First-principles data

Compound & Theory & Remark & Thermochemical threshold energy at 0 K [eV] \\
\hline
electron-attachment-induced fragmentation of vapor-phase GeCl(NH2)3 into Ge(NH2)3⁻ and neutral Cl & r2SCAN-D4//ωB97X-D3(BJ) & not checked against measurements & 2.78 \\
dissociative attachment process e + AsH(NH2) → H⁻ + As(NH2) in the gas phase & ωB97M-V//ωB97X-D3(BJ) & not checked against measurements; a ground state's spin is unsure & 2.14 \\